First-principles data

At the HSE06-D3(BJ)//r²SCAN+rVV10 level, the etch step F2(g) → F (on a further Ge and a further Si) + F (on a further Si), with the surface's Ge-Si parted (the first reaction of F2 near the Si-Ge back bond of (*Ge)SiF3; once the site has reacted with 2 F2; Ge in place of three of the site's Si neighbours) on Si(100)-(2×1), with one F on each dimer atom (1.18 nm² cell) (remark: not checked against measurements) shows an adsorption energy of the reactant in the initial state, negative when bound of -0.05 eV and an energy change from the separated reactants to the product of -5.62 eV.